Computed values

PBEsol gives the band of the antisymmetric C-H stretch of CH3 bonded to Si (4 modes per cell) at the reacting site after the step O-H* + SiMe3(NEt2) → O-SiMe2(NEt2)* + CH4 on amorphous SiO2 with 4.1 OH per nm² (1.5 nm² cell) (remark: not checked against measurements; one small patch, and a learned potential made the glass; the product may have lower forms) an infrared intensity (per cell, field normal to the surface) of 4.1 km/mol.